Calculations on the (110) surface of ZnO [F-43m] (9.7 Å film) with r2SCAN meta-GGA (remark: doubtful: it includes the strain energy of another functional's geometry) yield a γ_surf of 1.17 J/m^2.
Calculations on the Li₃Cd (110) surface [Fm3̄m] (9.3 Å film) with GGA-PBE (remark: doubtful: it includes the strain energy of another functional's geometry) yield a γ_surf of 0.60 J/m^2.
Calculations on the YZnPO (112̄0) surface [R3̄m] (7.7 Å film) with MACE-MPA-0 (machine-learned potential) yield a γ_surf of 0.92 J/m^2.
Calculations on the TiMoC₂ (112̄0) surface [R3̄m] (6.1 Å film) with r2SCAN meta-GGA yield a γ_surf of 3.08 J/m^2.
With GGA-PBE, we obtain for the Ca₂NCl (112̄0) surface [R3̄m] (7.2 Å film) (remark: doubtful: it includes the strain energy of another functional's geometry) a γ_surf of 1.03 J/m^2.
Calculations on the Hf₂ZrCN₂ (001) surface [I4/mmm] (13.9 Å film) with PBE+rVV10L (remark: doubtful: it includes the strain energy of another functional's geometry) yield a γ_surf of 1.60 J/m^2.
Calculations on the Ta₃MoCo₂ (110) surface [Fmm2] (4.3 Å film) with EAM (force field) yield a γ_surf of 2.13 J/m^2.
With DFT-LDA, we obtain for the tetragonal rutile VO₂ (001) surface (7.1 Å film) (remark: doubtful: it includes the strain energy of another functional's geometry) a γ_surf of 1.57 J/m^2.
Calculations on the (010) surface of B5N2P3 [Imm2] (7.4 Å film) with PET-OMat-S+D3(BJ) (machine-learned potential) yield a γ_surf of 2.26 J/m^2.
With CHGNet 0.3.0 (machine-learned potential), we obtain for the CrB-type ZrPt (001) surface (6.4 Å film) a γ_surf of 1.11 J/m^2.
Calculations on the ordered Ta₀.₅Nb₀.₅C (112̄0) surface [R3̄m] (9.5 Å film) with RPBE (remark: doubtful: it includes the strain energy of another functional's geometry) yield a γ_surf of 2.84 J/m^2.
Calculations on the CoNiAl₂ (010) surface [Pmc2₁] (9.8 Å film) with revPBE (remark: doubtful: it includes the strain energy of another functional's geometry) yield a γ_surf of 1.99 J/m^2.
With optB88-vdW, we obtain for the GaBSb₂ (112̄0) surface [P3m1] (7.9 Å film) (remark: doubtful: it includes the strain energy of another functional's geometry) a γ_surf of 0.37 J/m^2.
With PET-MAD-S 1.6 (machine-learned potential), we obtain for a (001)-oriented surface of lautite (CuAsS) (5.4 Å film) a γ_surf of 1.03 J/m^2.
Calculations on the TaWMoP₃ (112̄0) surface [P3m1] (4.8 Å film) with GGA-PBEsol yield a γ_surf of 2.49 J/m^2.
Calculations on the Al₂CTe (112̄0) surface [R3m] (7.2 Å film) with GGA-PBEsol yield a γ_surf of 0.60 J/m^2.
With MACE-MPA-0 (machine-learned potential), we obtain for the TaNi₂ (110) surface [I4/mmm] (4.5 Å film) a γ_surf of 1.87 J/m^2.
Calculations on the ordered Hf₀.₅Zr₀.₅O₂ (110) surface [I4₁/a] (3.6 Å film) with GGA-PBEsol yield a γ_surf of 0.99 J/m^2.
Measurements on Ti (phase not stated) find a mean surface energy of 1.7 J/m² (high temperature, printed temperature unit doubtful). With WC, we obtain for the Ti (101̄0) surface [P6/mmm] (14.5 Å film) (remark: doubtful: it includes the strain energy of another functional's geometry) a γ_surf of 2.54 J/m^2.
Calculations on the TiPtSi (010) surface [Pnma] (3.8 Å film) with PW91 (remark: doubtful: it includes the strain energy of another functional's geometry) yield a γ_surf of 2.02 J/m^2.
With GGA-PBE, we obtain for the AuCuFe₂Bi₂ (001) surface [P4̄m2] (22.7 Å film) a γ_surf of 0.45 J/m^2.
Calculations on the GaAlO₃ (0001) surface [R3̄] (13.3 Å film) with GGA-PBE (remark: doubtful: it includes the strain energy of another functional's geometry) yield a γ_surf of 1.29 J/m^2.
With GGA-PBE, we obtain for the Ti₃Se₄ (0001) surface [P6₃/m] (5.3 Å film) a γ_surf of 0.72 J/m^2.
Calculations on the AuAl (010) surface [P2₁/m] (8.7 Å film) with DFT-LDA (remark: doubtful: it includes the strain energy of another functional's geometry) yield a γ_surf of 1.28 J/m^2.